## HfO2 (space group No. 137), scandium incorporated on the hafnium sublattice, chemical potentials referenced to the elemental phases
HSE06 hybrid DFT results
remark: a hybrid suits this metal reservoir poorly; not checked against measurements
E_form (E_F at midgap): 0.53 eV
preferred defect charge q with the electron chemical potential at mid-gap: -1 e
formation energy in the +1 charge state with the Fermi level at the valence band maximum: 0.77 eV
formation energy in the -1 charge state with the Fermi level at the valence band maximum: 3.69 eV

## PtAl2 (space group Fm-3m), Al on Pt's site paired with one Pt vacancy
RPBE results
remark: the same calculation in r2SCAN missed its lab check on diffusion in compounds
effective defect formation energy in the stoichiometric compound at 300 °C: 2.78 eV

## polar orthorhombic ZrO2 (space group 29) with a cation-site Ti fraction of 9.38%, zero external stress, one Zr29Ti3O64 SQS supercell, one domain, index 1 for the long axis and 3 for the polar axis, pointing along P relative to fluorite
r2SCAN+rVV10 results
frozen-ion piezoelectric constant e33: 0.66 C/m2
internal-strain contribution to the piezoelectric constant e33: -3.23 C/m2
unrelaxed-ion elastic constant C33: 430 GPa

## GaInZnO4 (space group No. 160), germanium incorporated on the zinc sublattice, ordered cell, defect charge +2, defect density 1e20 cm⁻³, relaxation time approximation at 300 K, scattering by free carriers not included
HSE06 (partly with r2SCAN force constants) + T-matrix and Boltzmann transport results
remark: the same calculation in r2SCAN missed its lab check on dopants that give free carriers; the defect's scattering is probably a little low; the real, disordered material conducts heat much less well
phonon frequency at 50% thermal conductivity accumulation: 1.5 THz
mean free path below which phonons carry 50% of the heat: 210 nm

## bare (0001) face of ruthenium, reaction [CO2]H* + RuO4 → [CO2]ORuO2(OH)* at a full inhibitor layer of HCOOH (bound by HCOOH → CHO2* + ½ H2; 7.6 per nm²), 1.57 nm² supercell, gas pressure 10 Pa
transition-state theory on r2SCAN+rVV10 results
remark: not checked against measurements; with estimated vibrations
Arrhenius activation energy of the surface reaction starting from the adsorbed state at 250 °C: 1.06 eV
log10 of the prefactor of the reaction from the adsorbed state in s⁻¹ at 250 °C: 13.2
log10 of the first-order rate constant for reaction of the adsorbed species, in s⁻¹, at 250 °C: 3.0
log k_b (base 10, backward reaction, s⁻¹) at 250 °C: -3.5
log10 of the reaction probability at 250 °C: -0.1

## PdSi (space group Pnma), randomly placed Si vacancies, 6.2 per 100 lattice sites, or 12% of the Si sites
DFT (PBEsol) results
remark: a cell changed shape, which a film might not allow
typical Si–Si nearest-neighbor distance: 2.67 angstrom
typical shortest Si–Pd distance for each Si atom: 2.41 angstrom
typical Pd–Pd nearest-neighbor distance: 2.85 angstrom

## bond scission of adsorbed WHCl5 that gives WCl5* and H* on tungsten (110)
harmonic transition-state theory on optB88-vdW//rev-vdW-DF2 results
remark: the same calculation in rev-vdW-DF2 missed its lab check on barriers; the saddle is mainly another motion than the bond's breaking
log10 k_b (s⁻¹ per site, unit coverages) at 300 °C: 1.4

## ZrHfO4 (space group No. 7), pair made of carbon incorporated on the oxygen sublattice and nitrogen incorporated on the oxygen sublattice, polar orthorhombic phase, Hf and Zr in alternate (001) planes, charge +1, on the O site with 2 Hf at 2.12 to 2.24 Å and 2 Zr at 2.15 to 2.26 Å and the O site with 2 Hf at 2.13 to 2.25 Å and 2 Zr at 2.13 to 2.26 Å, atom: Zr with 5 O at 2.04 to 2.28 Å, 1 N at 2.17 Å and 1 C at 2.20 Å, 2.2 Å from the defect
r2SCAN meta-GGA results
ground-state q_Bader(Zr): 2.49 e
change in Zr Bader charge relative to the perfect crystal: -0.18 e

## In-Ga-O in the amorphous phase (In:Ga at. ratio 3:1), O atom (bonded to 3 In; 2.68 Å from the defect) at an O vacancy (charge 0; the missing O was bonded to 3 In and 1 Ga; nearest metals Ga at 1.6 Å, In at 1.9 Å, In at 2.4 Å, In at 2.5 Å and In at 3.7 Å)
LAK on r2SCAN geometries results
remark: such values missed their lab check; a learned potential made the glass
¹⁷O quadrupole coupling constant (C_Q): 2.97 MHz

## vacant N site near the interface of Si3N4 on both polar faces of GaN, GaN (000-1) N-face against Si3N4, interface 2, 3.3 Å into GaN, site bonded to 4 Ga
HISS results
remark: one site in one model; the same calculation in HSE06 missed its lab check
+3/+1 trap level above the GaN valence band edge: 1.05 eV
+1/0 trap level above the GaN valence band edge: 3.40 eV
0/-1 trap level above the GaN valence band edge: 3.48 eV

## gaseous Sn(SMe)3, name: tris(methanethiolato)tin
ωB97M-V//ωB97X-D3(BJ) results
remark: not checked against measurements
EA_ad: 2.92 eV

## aqueous reaction H8N4Si2 (SMILES N[Si]1(N)N[SiH2]N1) + H3PO4 → Si(NH2)2(NHSiH2NH2)(OP(O)(OH)2), undissociated solutes at 1 mol L⁻¹ in pure water, no explicit solvent molecules
PBE0-D3(BJ)/SMD//B3LYP-D4 results
remark: checked against only a few measurements
Gibbs free energy of reaction at 25 °C: -129.8 kJ/mol

## (112) twin boundary in C54 TiSi2, with a the shortest axis and c the longest
DFT (PBEsol) results
remark: not checked against measurements
work of separation: 3.62 J/m^2

## perovskite BaTiO3 with 4 Sn for Ti in 8 formula units, one quasi-random cell, stress-free, space group Cc, pseudocubic axes a ≤ b ≤ c
DFT-LDA results
remark: the same calculation in PBEsol on the r2SCAN+rVV10 structure missed its lab check
electronic dielectric constant along a: 5.22
ε_∞ along b: 5.18
optical-frequency dielectric constant for E ∥ c: 5.18

## Si(111) whose top-layer Si atoms each carry one Br, etch step (*Si)2SiBr2 → the surface without it + SiBr2(g) (SiBr2 leaving; once the site has reacted with 1 HBr), surface unit cell of 1.15 nm²
RPBE//r2SCAN+rVV10 results
remark: r2SCAN+rVV10 missed its lab check on desorption; includes the strain of a crowded layer; other bonds change too
net reaction energy after product desorption: -1.29 eV
desorption energy of the volatile product: -0.22 eV

## wurtzite-type Ga0.75Sc0.25N with boron substituted on 12.5% of the cation sites, fully relaxed, one Ga30Sc12B6N48 SQS, uniform switching through the layered hexagonal (P6_3/mmc) structure
HSE06 on r2SCAN+rVV10 geometries results
remark: not checked against measurements
energy barrier for polarization reversal: 260.1 meV per formula unit